DFT results

| Formula | Symmetry | System | Functional | Remark | Result |
|---|---|---|---|---|---|
| CsCl-type RuAl(110) / about 10 Å of melt-quenched Ti2ON / CsCl-type RuAl(110) junction | - | the lowest in energy of 3 small samples, listed from the bottom up, close-packed rows parallel | DFT (r2SCAN) | a learned potential made the glass; the film is partly ordered | q_Bader(N), interlayer average -1.70 e; q_Bader(O), interlayer average -1.33 e; q_Bader(Ti), interlayer average 1.71 e |
| gaseous PtBr2 | - | name: platinum dibromide | ωB97M-V//ωB97X-D3(BJ) | - | anion relaxation energy (E_relaxed − E_neutral geometry) -0.12 eV |
| an adlayer of RhCp on Rh(111) | - | 1.57 nm² cell | rev-vdW-DF2 | - | WF at 0.6 per nm² 4.70 eV; mean net charge per adsorbate from Bader analysis, coverage 0.6 per nm² 0.28 e; WF at 1.9 per nm² 3.92 eV; mean net charge per adsorbate from Bader analysis, coverage 1.9 per nm² 0.15 e; WF at 2.5 per nm² 3.83 eV; mean net charge per adsorbate from Bader analysis, coverage 2.5 per nm² 0.12 e |
| the aqueous conversion of HP2O7³⁻ (singlet, protonated at phosphoryl O) to HP2O7³⁻ (singlet, closed by a hydrogen bond from an acidic OH to another of its oxygens, protonated at phosphoryl O) | - | ligand, in any protonation state: pyrophosphate | ωB97M-V/SMD//B3LYP-D4 with no outer waters | not checked against measurements | standard Gibbs energy change at 25 °C -14.1 kJ/mol |
| InGaZnO4 | P2/m | interstitial O, with its cations ordered, in its lowest form at each charge | DFT (r2SCAN) | not checked against measurements | algebraically smallest eigenvalue of P_ij, the elastic dipole tensor, in the 0 charge state (positive if the crystal expands) 6.7 eV; intermediate eigenvalue of the elastic dipole tensor in charge state 0 (positive for lattice expansion) 7.7 eV; largest eigenvalue of the defect force-dipole tensor at charge 0 (positive when the defect expands the lattice) 17.3 eV |
| isolated neutral Mg–Ti atom pair | - | lowest electronic state found, head-on collision, by centre-of-mass energy | scalar-relativistic MP2 | not checked against measurements | r_min(E = 1000 eV) 0.4193 Å; r_min(E = 3000 eV) 0.2637 Å |
| RuO4 adsorbed on bare Si(100), with buckled dimers (p(2×2)) | - | coverage 0.85 per nm², reacted: 4 of its O on 1 Si, inserted into a surface bond, and in the surface 1 Si-Si bond opened | r2SCAN+rVV10 | this method missed its lab check | reactive adsorption energy E_ads vs. gas-phase adsorbate (more negative = stronger binding) -8.33 eV |
| amorphous In-Ga-Zn oxide (In:Ga:Zn = 3:1:1) | - | In atom (bonded to 5 O; to 6 O without the defect; 2.49 Å from the defect) at an O vacancy (charge +2; the missing O was bonded to 4 In; nearest metals In at 2.3 Å, In at 2.4 Å, In at 2.5 Å, In at 2.6 Å and In at 3.6 Å) | LAK on r2SCAN geometries | such values missed their lab check, which had only other elements; a learned potential made the glass | indium-115 quadrupolar coupling C_Q 233 MHz |